Simulation summary

Q: What does r²SCAN give for Cd1 Ni6 Ta1 (space group #123) (under biaxial strain of -2% in the (001) plane)?
A: The a-axis length is 3.593 Å, the c is 7.481 Å, the ρ_calc is 11.10 g/cm3, the nearest-neighbor distance averaged over all atoms is 2.541 Å, the min. Ni–1NN distance is 2.541 Å and the longest Ni–X distance (X = first-shell neighbor) is 2.645 Å.

Task: estimate the GLLB-SC result for GeSiO4 (space group Fdd2) (-1.5% uniaxial strain along [001]).
Answer: m_e* 0.56 m_0